{"compound": "Ti8Al4C3O", "space_group": "P-3m1", "method": "r²SCAN", "formation energy per atom [eV per atom]": -0.98}